First-principles data

Task: estimate the DFT (PBE) result for IO₄Tb₃ (Cmcm, No. 63).
Answer: energy of formation -3.22 eV/atom

As measured, NaMnCl3 (R-3) has a formation enthalpy of -214.5 kcal/mol (298 K, solution calorimetry).
Q: What does r²SCAN+rVV10 give for ilmenite-type sodium manganese trichloride?
A: The energy of formation is -1.86 eV/atom.

Task: estimate the hybrid DFT (HSE06) result for LaO₆Ra₂Ta (Fm-3m, No. 225).
Answer: energy of formation -3.12 eV/atom

Task: estimate the DFT (PBE) result for Ni₂Sn₂Tb (P2₁/m, No. 11).
Answer: energy of formation -0.49 eV/atom

Q: What does r²SCAN+rVV10 give for Cs₂PtTe (P-3m1, No. 164)?
A: The energy of formation is -0.66 eV/atom.

Experiment gives Li2WO4 (hexagonal, R-3) a formation enthalpy of -1603.7 kJ/mol, or -2.3745 eV/atom (298 K).
Task: estimate the DFT (PBE) result for lithium tungstate-IV.
Answer: energy of formation -2.25 eV/atom

Measurements on Fe2O3 (R-3c) find a formation enthalpy of -825.5 kJ/mol (298 K).
Task: estimate the r²SCAN+U result for Fe₂O₃ (ferric oxide) (Imm2, No. 44).
Answer: energy of formation -1.63 eV/atom

Task: estimate the DFT (r2SCAN) result for FeNi₂Se₄ (C2/m, No. 12).
Answer: energy of formation -0.34 eV/atom

Task: estimate the r²SCAN+rVV10 result for HfCl₂ (hafnium dichloride) (Pnma, No. 62).
Answer: energy of formation -1.82 eV/atom

Measurements on VF5 (orthorhombic, Pnma) find a formation enthalpy of -1481 kJ/mol.
Q: What does r²SCAN+U+rVV10 give for VF5 (I4/m)?
A: The energy of formation is -2.71 eV/atom.

Q: What does r²SCAN+U+rVV10 give for LiO₅V₂ (Cmc2₁, No. 36)?
A: The energy of formation is -2.38 eV/atom.

Task: estimate the DFT (r2SCAN) result for La₃N₅Re (I4/mcm, No. 140).
Answer: energy of formation -1.28 eV/atom

Q: What does DFT (r2SCAN) give for In₄LaRh (Pmma, No. 51)?
A: The energy of formation is -0.60 eV/atom.

Task: estimate the r²SCAN+U result for Cr₅O₁₆V₃ (P1, No. 1).
Answer: energy of formation -2.26 eV/atom

Q: What does DFT (r2SCAN) give for ErF₅Zn (C2/c, No. 15)?
A: The energy of formation is -3.63 eV/atom.

Q: What does DFT (r2SCAN) give for AlAuZr (P6₃/mmc, No. 194)?
A: The energy of formation is -0.67 eV/atom.

Q: What does r²SCAN+rVV10 give for Br₄CoCu (P-42c, No. 112)?
A: The energy of formation is -0.45 eV/atom.

Task: estimate the r²SCAN+U result for KMnF₃ (potassium manganese fluoride) (Cmcm, No. 63).
Answer: energy of formation -3.00 eV/atom

Task: estimate the DFT (r2SCAN) result for MnOPb₈ (C2/m, No. 12).
Answer: energy of formation -0.34 eV/atom

Q: What does DFT (r2SCAN) give for BeIrTa (Pnma, No. 62)?
A: The energy of formation is -0.63 eV/atom.

Q: What does DFT (PBE) give for LuAlO₃ (LuAP) (P6₃/mmc, No. 194)?
A: The energy of formation is -3.20 eV/atom.

Task: estimate the DFT (PBE) result for B₂Ru₃Sm (P6/mmm, No. 191).
Answer: energy of formation -0.42 eV/atom

Task: estimate the DFT (PBE) result for Mn3Pd2Pt (P4/mmm).
Answer: energy of formation -0.35 eV/atom

Task: estimate the hybrid DFT (HSE06) result for Cs2KInP2 (Ibam).
Answer: energy of formation -0.45 eV/atom